At the isotropic Eliashberg theory in r2SCAN level, orthorhombic magnesium diboride (MgB$_{2}$) (#65) shows an isotropic Migdal–Eliashberg critical temperature of 2.9 K. In experiments on MgB2 (phase not stated), the superconducting temperature is 39 K (undoped). According to DFT (r2SCAN), tetragonal AgSb$_{2}$As (#99) has a width of the photon-energy range with indefinite permittivity of 0.00 eV, a C* of 7, a L* of 93, a CIE a* of -3, a color coordinate b* of 7 and a lowest plasma energy E$_{p}$ over electric-field directions of 5.39 eV. According to a fit to the RPA's screening (on r2SCAN's bands), trigonal HfBeN$_{2}$ (#156) has a range-separation parameter μ of 1.46 Å⁻¹. At the r2SCAN, of the electrons alone, at long wavelengths level, triclinic Hf$_{15}$SrO$_{31}$ (#1) shows a birefringence of 0.068 and a real part of the refractive index of 2.105. According to r2SCAN+rVV10, monoclinic barium tetrathiophosphate (Ba$_{3}$P$_{2}$S$_{8}$) (#14) has an E$_{f}$ of -1.52 eV atom⁻¹. According to DFT (r2SCAN), tetragonal ZnCdSb$_{3}$As (#76) has a shear modulus of 21 GPa and a Young's modulus (Y) of 55 GPa. According to DFT (r2SCAN), the (1 0 0) monoclinic Ga$_{4}$Zn$_{9}$Te$_{11}$ surface (#6) has a γ$_{surf}$ of 0.33 J/m². At the DFT (r2SCAN) level, pyrochlore dysprosium stannate shows a volume per atom of 12.7 Å³/atom.